Crystal & Symmetry & System & Method & WF [eV] \\
\hline
CuFe$_{2}$Zr$_{3}$ & No. 123 & (110) surface plane, 8.8 Å thin film & HSE06 & 4.0 \\
PdNi2P & - & (010) film, about 8 Å thick (on the ordered crystal's own axes), with Li for the outermost Pd & PBEsol & 3.6 \\
RuNb$_{2}$Si$_{2}$ & No. 127 & (100) surface plane, 6.1 Å thin film & PBEsol & 4.4 \\
Cu$_{3}$Pt & No. 139 & (100) surface plane, 5.6 Å thin film & HSE06 & 4.7 \\
Ta$_{5}$Ti$_{2}$ & No. 139 & (100) surface plane, 8.2 Å thin film & HSE06 & 3.6 \\
RhZn & Pm-3m & (110) surface, 18.9 Å film & BLYP & 4.3 \\
AuNi & - & (001) film, approximately 14 Å thick, with Pd on the outermost Au sites & PBEsol+SOC & 4.9 \\
Ir$_{2}$Y$_{3}$Mg & No. 123 & (101) surface plane, 9.9 Å thin film & LDA & 3.0 \\
AlCu$_{2}$IrSc$_{4}$ & No. 166 & (10$\bar{1}$0) surface plane, 4.0 Å thin film & r2SCAN & 3.2 \\
AuScY$_{2}$ & No. 44 & (100) surface plane, 5.4 Å thin film & SCAN+rVV10 & 3.4 \\
Ti2Ru3Ga & P4/mmm & (110) surface, 8.6 Å film & r²SCAN+SOC & 4.6 \\
MgScZr2 & Pmm2 & (110) surface, 7.7 Å film & HSE06 & 3.9 \\
TiTa2Mo6 & P-31m & (11-20) surface, 7.7 Å film & r²SCAN+SOC & 4.0 \\
YScSi & I4/mmm & (100) surface, 6.3 Å film & HSE06 & 3.3 \\
RhZrMg & No. 62 & (001) surface plane, 16.3 Å thin film & r²SCAN-L & 3.4 \\
marcasite-type ruthenium dinitride & - & (100) surface plane, 6.1 Å thin film & PBEsol & 4.8 \\
Pt$_{2}$TiMgSr & No. 119 & (100) surface plane, 8.5 Å thin film & r2SCAN & 3.3 \\
Rh$_{3}$Sc & No. 221 & (311) surface plane, 7.0 Å thin film & HSE06 & 4.1 \\
W$_{5}$Ta$_{2}$ & No. 166 & (0001) surface plane, 12.9 Å thin film & LDA & 4.4 \\
ZrHf$_{2}$Mg & No. 99 & (110) surface plane, 10.9 Å thin film & r²SCAN+SOC & 3.8 \\
Al$_{3}$IrRu$_{2}$Sc$_{3}$ & No. 189 & (10$\bar{1}$0) surface plane, 11.7 Å thin film & r2SCAN & 3.4 \\
MoTi$_{4}$HfN$_{6}$ & No. 12 & (110) surface plane, 8.6 Å thin film & HSE06 & 2.9 \\
GaInAuCa & No. 12 & (100) surface plane, 10.4 Å thin film & HISS & 3.2 \\
CuV$_{5}$ & No. 65 & (010) surface plane, 12.0 Å thin film & r2SCAN & 4.8 \\
Zr2InAl & I4/mmm & (100) surface, 6.5 Å film & HSE06 & 3.9 \\
Cu$_{3}$NiCo & - & (11-20) film, approximately 7 Å thick, with Ru on the outermost Co sites & PBEsol & 4.5 \\
Ba3Mg2 & P4/mmm & (101) surface, 16.8 Å film & r²SCAN+rVV10 & 2.7 \\
NiV & No. 129 & (100) surface plane, 8.8 Å thin film & WC & 3.7 \\
PdAsO$_{4}$ & No. 109 & (110) surface plane, 4.6 Å thin film & PBEsol & 7.1 \\
VHfS$_{2}$Te$_{2}$ & - & sheet & r2SCAN & 5.4 \\
SnGa$_{2}$Pt$_{7}$ & No. 139 & (100) surface plane, 6.1 Å thin film & mBEEF & 5.2 \\
RhLaGe & No. 194 & (11$\bar{2}$0) surface plane, 4.2 Å thin film & HSEsol & 3.8 \\